- CrHg6 (Fm-3m): BLYP (remark: doubtful: it includes the strain energy of another functional's geometry) formation energy from the elements 0.26 eV/atom
- C3GePb4 (P-4m2): DFT (PBEsol) average volume per atom 21.5 Å^3/atom
- GaIn3Se4 (P3m1), (0001) biaxial strain, ε = +1%: r2SCAN+D4 electron band mass 0.10 m₀
- C5Ti8 (R-3m), (0001) biaxial strain, ε = +3%: DFT (PBE) near-Fermi-level density of states (DOS, window half-width ≈ 0.4 eV) 0.528 states/eV per atom
- B2GaInN4 (P-42m): DFT (PBE) (remark: without LO-TO splitting) highest Γ-point phonon frequency 883 cm-1
- B2HfMgO6 (R-3): DFT-LDA calculated electronic band gap 4.86 eV
- NbO4W (Cmmm), -1.5% [100] uniaxial strain: PET-OMAD-S (machine-learned potential) average volume per atom 11.2 Å^3/atom
- B2 AlIr, pressure: 1.5 GPa: revTPSS (remark: doubtful) near-Fermi-level density of states (DOS, window half-width ≈ 0.2 eV) 0.245 states/eV per atom